Simulation summary

PBE+D3(BJ) predicts that trigonal WNbS$_3$Se in P3m1 (biaxially strained by +1.2% in the (0001) plane) has an E(ε) − E(0) of 3.853 meV per atom and a mean in-plane stress σ$_∥$ (positive = tensile) of 2.869 GPa.

MACE-MPA-0 (machine-learned potential) gives monoclinic zinc tungsten oxide (biaxially strained by -0.5% in the (001) plane) an E(ε) − E(0) of 0.394 meV per atom and a mean in-plane stress σ$_∥$ (positive = tensile) of -1.098 GPa.

PET-OMat-S (machine-learned potential) predicts that tetragonal Ni$_6$PtFe in P4/mmm (sheared by +1.12% between the [100] and [001] axes) has an E(ε) − E(0) of 0.543 meV per atom and a shear stress of 1.348 GPa.

Stillinger-Weber (force field) predicts that trigonal Zn$_3$S$_2$Se in P3m1 (biaxially strained by +1.2% in the (0001) plane) has an E(ε) − E(0) of 2.416 meV per atom and a mean in-plane stress σ$_∥$ (positive = tensile) of 1.555 GPa.